compound; system; method; remark; dissociation energy at 0 K [eV]
gas-phase dissociation MgCl(OMe)⁻ → Mg(OMe)⁻ + Cl; -; ωB97M-V//ωB97X-D3(BJ); not checked against measurements; 4.20
gas-phase dissociation BMe(PH3)⁻ → B(PH3)⁻ + CH3; -; ωB97M-V//ωB97X-D3(BJ); not checked against measurements; 3.21
Cl loss from BCl(NH₃)⁺ to give B(NH₃)⁺ in the gas phase; -; ωB97M-V//ωB97X-D3(BJ); not checked against measurements; 4.14
gas-phase dissociation WF5(OSiMe3)⁺ → WF4(OSiMe3)⁺ + F; -; ωB97M-V//ωB97X-D3(BJ); not checked against measurements; 2.36
bond cleavage in isolated InF₂(OH)⁻ giving InF₂⁻ + OH; -; ωB97M-V//ωB97X-D3(BJ); not checked against measurements; 2.28
cleavage of free SiFCl₃⁺ into SiCl₃ and F with the charge retained on the F fragment; -; ωB97M-V//ωB97X-D3(BJ); not checked against measurements; 12.44
gas-phase dissociation ZnMe(Me-amd)⁺ → ZnMe⁺ + Me-amd; Me-amd: N,N'-dimethylacetamidinato; ωB97M-V//ωB97X-D3(BJ); not checked against measurements; 3.59
bond cleavage in isolated GeH(OH)⁻ giving GeH⁻ + OH; -; ωB97M-V//ωB97X-D3(BJ); not checked against measurements; 3.70
O loss from NbO(OH)₂⁺ to give Nb(OH)₂⁺ in the gas phase; -; ωB97M-V//ωB97X-D3(BJ); "not checked against measurements; unsure, as CCSD(T) disagrees"; 6.44
O loss from MoOCl⁺ to give MoCl⁺ in the gas phase; -; ωB97M-V//ωB97X-D3(BJ); "not checked against measurements; unsure, as CCSD(T) disagrees"; 5.79
splitting of SnF(NH₂)⁺ in vacuum into neutral SnF and the NH₂ cation; -; ωB97M-V//ωB97X-D3(BJ); not checked against measurements; 5.37
gas-phase dissociation Mg(OEt)⁻ → Mg + OEt⁻; -; ωB97M-V//ωB97X-D3(BJ); not checked against measurements; 1.93
the gas-phase dissociation AlMe2(SiMe3)⁻ → AlMe(SiMe3)⁻ + CH3; -; ωB97M-V//ωB97X-D3(BJ); not checked against measurements; 2.56
elimination of a neutral Cl atom from the gas-phase TeO₂Cl₂⁺ cation, with rearrangement of the resulting TeO₂Cl⁺; -; ωB97M-V//ωB97X-D3(BJ); not checked against measurements; 0.57
the gas-phase dissociation iBu⁺ (rearranged) → Me2C=CH2⁺ + H; parent molecule: isobutyl radical; ωB97M-V//ωB97X-D3(BJ); not checked against measurements; 3.82
the gas-phase dissociation SiF3(OCH2CF3)⁺ → SiF2(OCH2CF3)⁺ (rearranged) + F; -; ωB97M-V//ωB97X-D3(BJ); not checked against measurements; 2.13